With LAK on r²SCAN geometries, we obtain for an O atom (bonded to 4 In; 3.81 Å from the defect) at an O vacancy (charge +2; the missing O was bonded to 1 In, 2 Ga and 1 Zn; nearest metals Zn at 2.2 Å, Ga at 2.3 Å, Ga at 2.4 Å, In at 2.5 Å and Zn at 3.4 Å) in amorphous 3:1:2 indium-gallium-zinc oxide (remark: such values missed their lab check; a learned potential made the glass) a ¹⁷O NMR quadrupolar coupling parameter C_Q of -2.06 MHz.
With HSE06 on r²SCAN geometries, we obtain for an O atom (bonded to 1 Ga and 2 Zn; 3.19 Å from the defect) at an O vacancy holding one H (charge +1; as H on metal; the missing O was bonded to 1 Ga and 2 Zn; nearest metals Ga at 1.7 Å, Zn at 2.0 Å, Zn at 2.1 Å, Ga at 3.0 Å and Zn at 3.4 Å) in amorphous GaZnO_x (Ga/Zn = 1/2) (remark: such values missed their lab check; a learned potential made the glass) a ¹⁷O NMR quadrupolar coupling parameter C_Q of -3.74 MHz.
Calculations on an O atom (bonded to 2 Ga and 1 Zn at 1.80 to 2.17 Å) in amorphous GaZnO_x (Ga/Zn = 2/1) (defect-free, quenched sample 5) with r2SCAN meta-GGA (remark: such values missed their lab check; a learned potential made the glass) yield a ¹⁷O NMR quadrupolar coupling parameter C_Q of 4.01 MHz and an EFG tensor asymmetry of 0.42.
Calculations on an O atom (bonded to 2 In and 2 Zn; 3.35 Å from the defect) at interstitial H (charge +1; as a hydroxyl; nearest metals In at 2.6 Å, In at 2.7 Å, In at 2.7 Å, Zn at 2.8 Å and In at 2.9 Å) in amorphous InZnO_x (In/Zn = 2/1) with r2SCAN meta-GGA (remark: such values missed their lab check; a learned potential made the glass; includes a lasting rearrangement of the glass) yield a ¹⁷O NMR quadrupolar coupling parameter C_Q of 3.31 MHz and an EFG tensor asymmetry of 0.37.